crystal	space group	system	theory	remark	result
acetic acid adsorbed on AlN(10-10), with one NH2 on each top Al and one H on each top N	-	molecular adsorbate, areal density 1.08 nm⁻²	r2SCAN+rVV10	at best metastable, as a reacted form is lower in r2SCAN+rVV10	E_def(surface) 0.09 eV; adsorbate deformation energy 0.15 eV; interaction energy of the strained adsorbate and surface in the distortion/interaction analysis -0.93 eV; nonlocal correlation contribution to the adsorption energy (dispersion) -0.20 eV
3C-SiC	-	Pt dopant on a Si site (PtSi), total spin moment of 0 μB in the +2 charge state and 1 μB in the +1 charge state	DD-r2SCAN	the same atoms are lower as another defect	configuration-coordinate difference ΔQ between the q = +2 and q = +1 equilibrium geometries 0.74 amu^½ Å; largest atom displacement on changing charge state, +2/+1 0.06 Å
reaction Hf(N(CH3)2)3(NH2)* + H* → Hf(N(CH3)2)2(NH2)* + HN(CH3)2* on Hf/N-terminated HfN(100)	-	-	harmonic transition-state theory on rev-vdW-DF2	this method missed its lab check on barriers; a much lower path may exist	log10 of the forward rate constant in s⁻¹ at 200 °C, per site at unit coverages -11.6; log10 of the forward rate constant in s⁻¹ at 300 °C, per site at unit coverages -7.2; log10 of the forward rate constant in s⁻¹ at 400 °C, per site at unit coverages -4.2; log10 of the site-normalized backward rate constant in s⁻¹ at unit coverages, 300 °C 3.7
α-cristobalite SiO2(101) with 4.9 single silanols per nm²	-	reaction B-O-H* + Sn(NMe2)4 → B-O-Sn(NMe2)3* + HNMe2 (next cycle's ligand exchange; following O-H* + BCl3 → O-BCl2* + HCl and then O-BCl2* + H2O → O-BCl(OH)* + HCl and then O-BCl(OH)* + H2O → O-B(OH)2* + HCl; the grafted B is bonded to one O of the surface), 1.63 nm² cell	transition-state theory on rev-vdW-DF2//r2SCAN+rVV10	r2SCAN+rVV10 missed its lab check on barriers; a lower path may exist; the products lie above the transition state	log_10 k(100 °C) for barrier crossing by the adsorbed reactant (k in s⁻¹) 8.9; log_10 k(200 °C) for barrier crossing by the adsorbed reactant (k in s⁻¹) 9.6; log_10 k(300 °C) for barrier crossing by the adsorbed reactant (k in s⁻¹) 10.0; log_10 k(400 °C) for barrier crossing by the adsorbed reactant (k in s⁻¹) 10.3
bare iridium (111) substrate	-	band of the C-H stretch of CH bonded to two C and Ru (5 modes per cell) at the reacting site after the step RuCp2 → Ru(C5H5)* + C5H5*, computational cell 1.0 nm² in area	PBEsol	not checked against measurements; the product may have lower forms	infrared intensity I⊥ (per cell, field perpendicular to the surface plane) 1.2 km/mol
antipolar orthorhombic Pbca HfO2 with cation fractions of 3.12% strontium and 6.25% tantalum	-	0 GPa, Hf29Ta2SrO64 quasirandom supercell, single configuration	r2SCAN+rVV10	-	effective coordination number around O 3.4; average bond length lav of O 2.127 Å
c-In2O3	-	complex of a Ti dopant on an In site and a Si dopant on an In site (TiIn–SiIn), charge +2, C1 symmetry, local vibrational mode: the 5th highest of 5 found about its light atoms	r2SCAN	its lab check passed, but had no case like this	harmonic vibrational wavenumber 686 cm⁻¹; harmonic wavenumber for ²⁸Si → ³⁰Si isotopic substitution at the Si atom of the defect 684 cm⁻¹; harmonic vibrational wavenumber after ¹⁶O → ¹⁸O isotopic substitution of one O atom near the defect 672 cm⁻¹
polar Pca2₁ HfO2 containing La on 6.25% of cation sites together with compensating O-site vacancies on 1.56% of O sites	-	film orientation (111), +3% biaxial strain, Hf30La2O63 simulation cell, one quasi-random structure	PBEsol	not checked against measurements	a 5.326 Å; lattice constant b 5.115 Å; cell parameter c 5.129 Å
m-ZrO2	-	complex of a F interstitial defect and a F dopant on an O site (F_i–F_O), charge +1, spin 1/2, on the O site with 3 Zr at a mean 2.09 Å, about C1 symmetry, nucleus: Zr with 7 O at 2.05 to 2.27 Å, 3.53 Å from the atom with the most spin	HSE06	-	CQ(⁹¹Zr) -19.7 MHz; EFG asymmetry parameter η 0.19; net spin within the atom's Voronoi cell -0.001 electrons; d contribution to the site's PAW-sphere spin magnetisation -0.001 electrons
cyclo[C(CH2)CHCHCHCH]_ads → cyclo[C(CH)CHCHCHCH]_ads + H_ads at the rhodium (100) surface	-	-	r2SCAN+rVV10//rev-vdW-DF2	not checked against measurements	reaction energy relative to isolated adsorbed species, without coadsorbate interactions 0.23 eV
Au	#225	vacancy-assisted Sc migration, occupying the Au lattice site, associated with a missing Au atom	PBEsol on r2SCAN geometries	the same calculation in r2SCAN missed its lab check on differences between solutes	diffusion activation energy at the equilibrium vacancy concentration 1.61 eV; Ea for diffusion at constant cv 0.95 eV
second intermediate in the aqueous cleavage of the W-N bond of WO2(OH)-NHWO2OH (a cluster model of the oxidised surface of a nitride of W) by H3PO4	-	3 further explicit waters, etchant at 1 mol/L, a path on which the metal first binds the new group; at this point: with the bond whole and a new group other than water on the metal	ωB97M-V/SMD//B3LYP-D4	-	WBI(W–N_leaving) 0.45; IAO partial charge of the central W 2.03 e; net atomic charge of the leaving N from IAO population analysis -0.94 e
monoclinic HfO2	-	complex of an Y dopant on a Hf site and a F dopant on an O site (YHf–FO), charge +1, spin 1/2, on the O site with 3 Hf at a mean 2.08 Å, about C1 symmetry, nucleus: Hf with 7 O at 2.04 to 2.25 Å, 3.49 Å from the atom with the most spin	HSE06	the isotropic part lacks core polarization	¹⁷⁷Hf Fermi contact hyperfine interaction -4.16 MHz; axial part (A∥ − A_iso)/2 of the ¹⁷⁷Hf hyperfine tensor -0.07 MHz
reaction Al(Me-amd)Cl* → Al(Me-amd)* + Cl* on Al-terminated NiAl(100)	-	Me-amd: N,N'-dimethylacetamidinate	harmonic transition-state theory on rev-vdW-DF2	this method missed its lab check on barriers	decadic logarithm of the forward rate coefficient in s⁻¹ at 200 °C 4.4; decadic logarithm of the forward rate coefficient in s⁻¹ at 300 °C 5.8; decadic logarithm of the forward rate coefficient in s⁻¹ at 400 °C 6.8; log10 of the site-normalized backward rate constant in s⁻¹ at unit coverages, 300 °C 5.9
gas-phase protolysis of the titanium complex Ti(CH3CH(CH3)O)4 by HCl to give Ti(CH3CH(CH3)O)3Cl + CH3CH(CH3)OH	-	-	transition-state theory with Eckart tunneling on PBE0-D3(BJ)//ωB97X-D3(BJ)	the same calculation in ωB97M-V missed its lab check on rates; overstated, as the saddle lies below the reactants	log10 of the bimolecular rate constant in cm³/(molecule·s) at 100 °C (high-pressure limit) -9.6; log10 of the bimolecular rate constant in cm³/(molecule·s) at 200 °C (high-pressure limit) -10.1; log10 of the bimolecular rate constant in cm³/(molecule·s) at 300 °C (high-pressure limit) -10.7; log10 of the bimolecular rate constant in cm³/(molecule·s) at 400 °C (high-pressure limit) -11.1
cubic CdTe	-	Sb dopant on a Cd site (SbCd), total spin moment of 1 μB in the +2 charge state and 0 μB in the +1 charge state	HSE06 + one-dimensional multiphonon theory	other routes probably dominate; such values missed their lab check badly, and real capture can be far faster	direct MPE hole capture cross section at 300 K (initial charge +1) 4.5e-20 cm²; direct MPE hole capture cross section at 150 K (initial charge +1) 1.1e-20 cm²; direct MPE hole capture cross section at 450 K (initial charge +1) 7.2e-20 cm²; hole trapping coefficient at 300 K via direct multiphonon emission, trap charge state +1 prior to capture 5.9e-13 cm³/s; apparent activation energy Eσ for hole capture at charge +1, from the cross-section near 300 K 0.04 eV
gallium zinc oxide (amorphous, 2 Ga per 1 Zn)	-	Zn atom (bonded to 4 O; 3.41 Å from the defect) at an O vacancy holding one H (charge +1; as H on metal; the missing O was bonded to 3 Ga; nearest metals Ga at 1.6 Å, Ga at 2.7 Å, Ga at 3.2 Å, Ga at 3.4 Å and Zn at 3.4 Å)	r2SCAN	not checked against measurements; a learned potential made the glass; without the cell's charged background, about 0.2 eV higher per unit of positive charge; with the core hole its sign may differ	initial-state Zn 1s core-level shift (CLS) from the mean Zn binding energy in the defect-free film -0.27 eV; initial-state zinc 1s core-electron binding energy minus that of the same atom without the defect -0.03 eV
6L-WS2, AbA CaC AbA CaC AbA BcB stacked	-	stacking order: bottom → top, anions: uppercase	rev-vdW-DF2 with spin-orbit coupling	not checked against measurements	computed electronic band gap 0.9 eV
amorphous In-Ga-Zn-O (In:Ga:Zn = 2:3:1)	-	Ga atom (neighbours O at 1.84, 1.85 and 1.89 Å; H at 1.55 Å; nearest metal Ga at 3.00 Å; 1.55 Å from the defect) at an O vacancy holding two H (charge 0; as two H on metals; the missing O was bonded to 1 In and 2 Ga; nearest metals In at 1.9 Å, Ga at 2.0 Å, Ga at 2.5 Å, Ga at 3.2 Å and Ga at 3.6 Å)	r2SCAN	not checked against measurements; a learned potential made the glass; includes a lasting rearrangement of the glass; with the core hole its sign may differ	initial-state Ga 1s core-level shift (CLS) from the mean Ga binding energy in the defect-free film 0.21 eV; initial-state gallium 1s core-electron binding energy minus that of the same atom without the defect 0.11 eV
amorphous In-Ga-Zn oxide (In:Ga:Zn = 1:4:1)	-	O atom (bonded to 2 In and 2 Zn at 2.01 to 2.20 Å), defect-free, quenched sample 8	r2SCAN with semicore states	such values missed their lab check; a learned potential made the glass	¹⁷O quadrupole coupling constant (C_Q) 2.07 MHz
solid Mo(C2HF2N)(CO)5 (C2HF2N has SMILES [C-]#[N+]C(F)F)	-	molecular crystal, sp. gr. P-1, Z(primitive) = 2, assumed isotypic with the Cr analogue	r2SCAN-D4//rev-vdW-DF2	the same calculation in rev-vdW-DF2 missed its lab check on differences between like compounds; melting and decomposition are ignored; this method overstates metal-organics' vapor pressures, on average over tenfold; a very soft mode may overstate the entropy and pressure	log10 vapour pressure (Pa) at -25 °C 0.8
bare Cu2O(111)	-	C atom (bonded to 2 H, O and C) of intact adsorbed EtOH, coverage 0.81 per nm²	r2SCAN on r2SCAN+rVV10 geometries	another termination may be more stable; the surface is metastable, as it has a lower form; includes a rearrangement of the slab; less sure, as electrons probably drifted into a level that the hole pulls down	Bader charge of C with the core hole (hole charge included) -0.61 e; adsorbate Bader electron gain in the core-hole state (overstates charge transfer) 0.20
magnesium oxide (MgO)	#225	Al interstitial defect (Al_i), net charge +1 e	PBEsol	-	on-site spring constant k_min of aluminum in the most compliant direction 20.0 eV/Å²; intermediate principal on-site spring constant k_mid of aluminum 20.0 eV/Å²; Al self-force constant along the stiffest principal axis 27.1 eV/Å²
B on Hf's site in amorphous Hf41Si11N48	-	mean over sites	r2SCAN	a learned potential made the glass	electrons lost by B according to Bader charge analysis 1.40 e; Bader volume of B 5.5 Å^3; B magnetic moment 0 Bohr magnetons; minimum interatomic distance to B 1.46 Å
Si(110), with one H on each top Si atom	-	reaction Si-H* + Si2Cl6 → Si-Si(SiCl3)Cl2* + HCl (ligand exchange on a hydrogen-ended surface; SiCl3 = trichlorosilyl), 1.25 nm² cell	HSE06-D3(BJ)//r2SCAN+rVV10	its k-points omit Γ, so the gap may be too wide	E_LUMO of the reacted slab vs. vacuum (any gas-phase product removed) -3.56 eV
gaseous ZrMe3	-	name: trimethylzirconium	G0W0@ωB97X-D3(BJ)//ωB97X-D3(BJ)	not checked against measurements	binding energy of occupied level 1, counted from the highest, with levels of like energy grouped 6.6 eV; binding energy of occupied level 2, counted from the highest, with levels of like energy grouped 9.4 eV; binding energy of occupied level 3, counted from the highest, with levels of like energy grouped 10.0 eV; binding energy of occupied level 4, counted from the highest, with levels of like energy grouped 13.5 eV; binding energy of occupied level 5, counted from the highest, with levels of like energy grouped 13.7 eV; binding energy of occupied level 6, counted from the highest, with levels of like energy grouped 21.3 eV
cubic GaAs	-	complex of a Si dopant on a Ga site and a Cu dopant on a Ga site (SiGa–CuGa), charge -1, atom: Si with 4 As at 2.37 to 2.41 Å, part of the defect	HSE06 ΔSCF on r2SCAN geometries	such values missed their lab check; one k-point can split like atoms by about 0.3 eV; the frozen core may make Si's shifts 10 to 20% too large	Si 2p core-level shift with respect to Si_Ga in the +1 charge state -0.60 eV
splitting of N2H4* into 2 NH2* on the ruthenium (10-15) facet bearing an acetylacetonate (acac) adlayer of 1.8 ligands per nm²	-	1.69 nm² cell, acac: acetylacetonate	RPBE//rev-vdW-DF2	the clean surface's cell may differ in width	TS energy shift, covered minus clean surface, gas-referenced 0.05 eV
zircon-type HfSiO4	-	Ce dopant on a Hf site (CeHf)	HSE06	less sure for a partly filled d or f shell; the host's gap may be too narrow; not checked against measurements	(0/-1) CTL above the VBM 3.89 eV; (0/-1) CTL below the CBM 3.36 eV
P on Si's site with added H near the interface of HfO2 on Si(001)	-	0.4 Å into the Si from interface 1, the upper (001) face of Si against HfO2	r2SCAN	one site in one model; the passivant doesn't stay bonded at the defect; includes a wider rearrangement of the stack; not checked against measurements	E_bind of H (isolated-atom reference, positive = stable against loss of the atom), same charge -1 with and without the atom 1.06 eV
fully strained Al0.25Ga0.75N on (0001) GaN	-	N atom (bonded to 4 Ga at 1.89 to 1.99 Å; 3.2 Å from the defect's centre; 1.6 Å into the GaN from the interface at the Ga face (0001) of GaN) at an N vacancy with added H (charge +2; 1.4 Å into the GaN from the interface at the Ga face (0001) of GaN) in a stack	r2SCAN ΔSCF on HSE06 geometries	atoms' shifts narrowly missed their lab check; one small model of the interface; the alloy is an ordered stand-in; the passivant doesn't stay bonded at the defect	shift in the nitrogen 1s core-electron binding energy from its mean inside the pristine GaN 0.90 eV
the aqueous cleavage of the Si-O bond of Si(CH3)(OH)2-OSiH3 (a cluster model of a low-k organosilicate) by water	-	1 further explicit water, in pure water, direct path with no adduct	LC-ωPBE-D3(BJ)/SMD//B3LYP-D4	this method missed its lab check	Gibbs energy change ΔG for forming the prereaction complex from the separated reactants at 25 °C 14.3 kJ/mol; free-energy barrier from the separated reactants for forming one Si–O bond and cleaving another Si–O bond with 2 hydrogen transfers at 25 °C 128.3 kJ/mol; Gibbs free energy change from the separated reactants to the product complex at 25 °C 31.9 kJ/mol